{"compound": "YbPdBi", "space_group": "F-43m", "system": "(110) surface, 11.7 Å film", "method": "DFT (r2SCAN)", "avg. NN distance r_NN [Å]": 2.824, "vertical distance between the film's topmost and bottommost nuclei [Å]": 9.626, "smallest interatomic separation [Å]": 2.747}
{"compound": "FePt2Ni8", "system": "(100) film, about 12 Å thick (on the ordered crystal's own axes), with Co for the outermost Pt", "method": "DFT (PBEsol)", "avg. NN distance r_NN [Å]": 2.392, "distance between the outermost atomic planes [Å]": 11.07, "substituent–host nearest-neighbor distance in the film [Å]": 2.288}
{"compound": "cubic Ca-Cu-Bi compound CaCuBi(110) slab", "space_group": "F-43m", "system": "4.7-Å-thick slab", "method": "DFT (PBEsol)", "avg. NN distance r_NN [Å]": 2.695, "vertical distance between the film's topmost and bottommost nuclei [Å]": 2.556, "smallest interatomic separation [Å]": 2.682}
{"compound": "monoclinic ZrICl", "space_group": "C2/m", "system": "two-dimensional (2D) nanosheet, 2-layer slab", "method": "HSE06+D3", "avg. NN distance r_NN [Å]": 2.741, "distance between the outermost atomic planes [Å]": 11.73, "average spacing between adjacent layers [Å]": 7.306}
{"compound": "tetragonal copper germanide (Cu3Ge)", "space_group": "I4/mmm", "system": "(100) surface, 7.3-Å-thick slab", "method": "DFT (r2SCAN)", "avg. NN distance r_NN [Å]": 2.496, "vertical distance between the film's topmost and bottommost nuclei [Å]": 5.653, "smallest interatomic separation [Å]": 2.433}
{"compound": "HfTiMo2N4", "space_group": "C2/m", "system": "(010) surface, 4.3 Å film", "method": "DFT (r2SCAN)", "avg. NN distance r_NN [Å]": 2.074, "vertical distance between the film's topmost and bottommost nuclei [Å]": 3.302, "smallest interatomic separation [Å]": 2.008}
{"compound": "half-Heusler ZrPdGe", "space_group": "F-43m", "system": "(110) surface, 6.5 Å film", "method": "DFT (r2SCAN)", "avg. NN distance r_NN [Å]": 2.598, "vertical distance between the film's topmost and bottommost nuclei [Å]": 4.326, "smallest interatomic separation [Å]": 2.569}
{"compound": "monoclinic Sc2STe2", "space_group": "Cm", "system": "two-dimensional (2D) nanosheet, thickness 1 layer", "method": "r²SCAN+D3(BJ)", "avg. NN distance r_NN [Å]": 2.712, "distance between the outermost atomic planes [Å]": 7.268, "lattice parameter a [Å]": 3.733, "lattice parameter b [Å]": 14.51}
{"compound": "trigonal Ba-Pd-Zn compound Ba6Pd2Zn(11-20) slab", "space_group": "P-31m", "system": "3.9-Å-thick slab", "method": "DFT (r2SCAN)", "avg. NN distance r_NN [Å]": 3.042, "vertical distance between the film's topmost and bottommost nuclei [Å]": 2.282, "smallest interatomic separation [Å]": 2.947}
{"compound": "orthorhombic strontium cerium oxide (Sr2CeO4)", "space_group": "Pbam", "system": "(100) surface, 6.1-Å-thick slab", "method": "hybrid DFT (HSE06)", "avg. NN distance r_NN [Å]": 2.258, "vertical distance between the film's topmost and bottommost nuclei [Å]": 4.993, "smallest interatomic separation [Å]": 2.072}
{"compound": "hexagonal lead cadmium selenide (PbCdSe2)", "space_group": "P6_3mc", "system": "(10-10) surface, 3.7-Å-thick slab", "method": "DFT (r2SCAN)", "avg. NN distance r_NN [Å]": 2.656, "vertical distance between the film's topmost and bottommost nuclei [Å]": 1.365, "smallest interatomic separation [Å]": 2.582}
{"compound": "Ru-Pt compound RuPt3", "system": "thin (110)-oriented layer, ~10 Å slab cut parallel to {100} of the cubic parent structure, with Au occupying the outermost Pt sites", "method": "DFT (PBEsol)", "avg. NN distance r_NN [Å]": 2.668, "distance between the outermost atomic planes [Å]": 8.003, "substituent–host nearest-neighbor distance in the film [Å]": 2.723}
{"compound": "beta-USi2", "space_group": "P6/mmm", "system": "(11-20) surface, 8.0 Å film", "method": "DFT (PBEsol)", "avg. NN distance r_NN [Å]": 2.509, "vertical distance between the film's topmost and bottommost nuclei [Å]": 6.099, "smallest interatomic separation [Å]": 2.292}
{"compound": "orthorhombic Rh-Co-Cu-Al compound RhCoCuAl3(010) slab", "space_group": "Amm2", "system": "10.4-Å-thick slab", "method": "DFT (r2SCAN)", "avg. NN distance r_NN [Å]": 2.473, "vertical distance between the film's topmost and bottommost nuclei [Å]": 8.759, "smallest interatomic separation [Å]": 2.396}
{"compound": "InAl2C", "space_group": "P63/mmc", "system": "(10-10) surface, 13.5 Å film", "method": "DFT (PBEsol)", "avg. NN distance r_NN [Å]": 2.235, "vertical distance between the film's topmost and bottommost nuclei [Å]": 12.26, "smallest interatomic separation [Å]": 1.972}
{"compound": "Pt-Pd compound Pt3Pd2", "system": "thin (110)-oriented layer, ~8 Å slab cut parallel to {100} of the cubic parent structure, with Cu occupying the outermost Pd sites", "method": "DFT (PBEsol)", "avg. NN distance r_NN [Å]": 2.655, "distance between the outermost atomic planes [Å]": 5.633, "substituent–host nearest-neighbor distance in the film [Å]": 2.640}
{"compound": "rhombohedral indium telluride (In2Te3)", "space_group": "R-3c", "system": "(0001) surface, 10.0-Å-thick slab", "method": "DFT (r2SCAN)", "avg. NN distance r_NN [Å]": 2.955, "vertical distance between the film's topmost and bottommost nuclei [Å]": 6.903, "smallest interatomic separation [Å]": 2.894}
{"compound": "VMo4", "space_group": "R-3m", "system": "(0001) surface, 4.5 Å film", "method": "DFT (r2SCAN)", "avg. NN distance r_NN [Å]": 2.426, "vertical distance between the film's topmost and bottommost nuclei [Å]": 3.131, "smallest interatomic separation [Å]": 2.366}
{"compound": "monoclinic Sr-Ca-Au compound Sr4Ca3Au2(010) slab", "space_group": "C2/m", "system": "8.3-Å-thick slab", "method": "DFT (r2SCAN)", "avg. NN distance r_NN [Å]": 3.132, "vertical distance between the film's topmost and bottommost nuclei [Å]": 6.895, "smallest interatomic separation [Å]": 2.908}
{"compound": "tetragonal ordered ZnSe0.2Te0.8(100) slab", "space_group": "I-4m2", "system": "4.2-Å-thick slab", "method": "hybrid DFT (HSE06)", "avg. NN distance r_NN [Å]": 2.526, "vertical distance between the film's topmost and bottommost nuclei [Å]": 2.805, "smallest interatomic separation [Å]": 2.377}
{"compound": "rhombohedral InSbSe2(10-10) slab", "space_group": "R-3m", "system": "4.8-Å-thick slab", "method": "DFT (PBEsol)", "avg. NN distance r_NN [Å]": 2.681, "vertical distance between the film's topmost and bottommost nuclei [Å]": 4.171, "smallest interatomic separation [Å]": 2.552}
{"compound": "orthorhombic thallium manganese chloride (TlMnCl3)", "space_group": "Pnma", "system": "(001) surface, 21.7-Å-thick slab", "method": "hybrid DFT (HSE06)", "avg. NN distance r_NN [Å]": 2.634, "vertical distance between the film's topmost and bottommost nuclei [Å]": 20.84, "smallest interatomic separation [Å]": 2.430}
{"compound": "tetragonal Nb-Ga compound NbGa(001) slab", "space_group": "I4_1/amd", "system": "4.9-Å-thick slab", "method": "DFT (r2SCAN)", "avg. NN distance r_NN [Å]": 2.588, "vertical distance between the film's topmost and bottommost nuclei [Å]": 2.385, "smallest interatomic separation [Å]": 2.588}
{"compound": "tetragonal rhodium zinc germanide (Rh2ZnGe)", "space_group": "P4/mmm", "system": "(110) surface, 8.5-Å-thick slab", "method": "DFT (r2SCAN)", "avg. NN distance r_NN [Å]": 2.522, "vertical distance between the film's topmost and bottommost nuclei [Å]": 6.746, "smallest interatomic separation [Å]": 2.440}